We ran HSE06 on an O vacancy with added H near the interface of amorphous HfO2 on amorphous InGaZnO4 (6.3 Å into the amorphous InGaZnO4 from interface 1) (remark: one site in one model; a nearby site is lower; a lower state of another sort isn't counted; a lower structure may be missing; the passivant doesn't stay bonded at the defect; includes a wider rearrangement of the stack; its depth differs with its charge; not checked against measurements) and found that its energy of reaction for passivation, atoms referenced to H2 molecules, Fermi energy at midgap of a-InGaZnO4 (negative = exothermic) is -1.85 eV.

We ran ωB97M-V/SMD//B3LYP-D4 on neutral Sc–N bond hydrolysis in ScCl2(H2O)–NHSc(OH)2(H2O) (ScN cluster model) in water (neat H₂O, hydrolytic route, 3 added explicit H₂O) (remark: this method missed its lab check; includes the metal's uptake of water; the metal may hold too few waters; forms with a further bridge, which can be much lower, were left out) and found that its E_elec(RC) rel. to isolated reactants is -165.3 kJ mol⁻¹, its electronic energy of the transition state relative to the separated reactants (Sc-N breaks and H transfer) is -94.0 kJ/mol and its electronic energy of the exit-channel complex relative to the separated-reactant asymptote is -212.4 kJ mol⁻¹.

We ran G0W0@ωB97X-D3(BJ)//ωB97X-D3(BJ) on gaseous SbCl2(SMe) (name: dichloro(methanethiolato)antimony) (remark: not checked against measurements) and found that its electron binding energy of occupied level 2, numbered downward from the highest with degenerate levels taken together is 10.1 eV, its electron binding energy of occupied level 3, numbered downward from the highest with degenerate levels taken together is 11.4 eV, its electron binding energy of occupied level 4, numbered downward from the highest with degenerate levels taken together is 11.8 eV, its electron binding energy of occupied level 5, numbered downward from the highest with degenerate levels taken together is 12.5 eV, its electron binding energy of occupied level 6, numbered downward from the highest with degenerate levels taken together is 13.6 eV and its electron binding energy of occupied level 7, numbered downward from the highest with degenerate levels taken together is 13.7 eV.

We ran r2SCAN on the 15 O atoms (those within 4 Å of the defect) at an O vacancy holding one H (charge +1; as H on metal; the missing O was bonded to 3 In and 1 Zn; nearest metals In at 2.1 Å, In at 2.2 Å, Zn at 2.2 Å, In at 2.4 Å and Ga at 2.9 Å) in amorphous InGaZnO_x (In/Ga/Zn molar ratio 3/1/1) (remark: not checked against measurements; a learned potential made the glass; without the cell's charged background, about 0.2 eV higher per unit of positive charge) and found that its average O 1s XPS binding-energy shift (initial-state approximation, referenced to the same atoms without the defect) is 0.18 eV.

When Al on Si's site next to C on Si's site in alpha-quartz SiO2 (P3221) (net spin 1 μB at charge 0 and 0 μB at charge -1) is calculated with HSE06 (remark: such values missed their lab check), the Franck–Condon energy EFC in final charge state 0, from the ground-state geometry of initial charge state -1 is 1.42 eV and the Franck–Condon energy EFC in final charge state -1, from the ground-state geometry of initial charge state 0 is 2.54 eV.

We ran r²SCAN with semicore states on a Zn atom (bonded to 4 O at 1.97 to 2.04 Å) in amorphous InGaZnO_x (In/Ga/Zn molar ratio 3/2/1) (pristine, quenched model 8) (remark: such values missed their lab check; a learned potential made the glass) and found that its ⁶⁷Zn quadrupole coupling constant (C_Q) is -20.6 MHz.

We ran rev-vdW-DF2 on an adsorbed S atom on the Rh(100) surface (S coverage 1.7 atoms/nm², lowest-energy site) and found that its vertical position of S above the clean surface's outermost atoms is 1.37 Å, its shortest S–Rh distance is 2.34 Å and its net Bader charge of S is -0.29 e.

When a Pt(Hf) center in ordered Hf0.5Zr0.5O2 (Pc, #7) (polar orthorhombic phase, Hf and Zr in alternate (001) planes, charge -3, spin 1/2, about C1 symmetry, nucleus: Pt with 3 O at 2.00 to 2.26 Å, 1 Zr at 2.77 Å and 1 Hf at 2.94 Å, part of the defect and with the most spin) is calculated with PBEsol on HSE06 geometries (remark: this charge is never the stable one), the Voronoi spin population of the atom is 0.586 electrons.